a-InGaZnO₄ model prepared by cooling at 3 K/ps, In atom (neighbours O at 2.08, 2.10, 2.14, 2.22, 2.37 and 2.48 Å; nearest metal Zn at 3.13 Å; 4.07 Å from the defect) at an O vacancy (charge +1; the missing O was bonded to 2 In, 1 Ga and 1 Zn; nearest metals Ga at 1.6 Å, Zn at 2.0 Å, In at 2.1 Å, In at 2.5 Å and Zn at 3.3 Å) / LAK on r2SCAN geometries (remark: not checked against measurements; a learned potential made the glass; the isotropic part lacks core polarization; this form is never the stable one in HSE06) / isotropic part of the ¹¹⁵In hyperfine tensor -45.9 MHz / smallest-magnitude principal value of the ¹¹⁵In hyperfine tensor -45.3 MHz / principal value of A(¹¹⁵In) with the second-largest magnitude -45.6 MHz / ¹¹⁵In hyperfine interaction along the principal axis of strongest coupling -46.7 MHz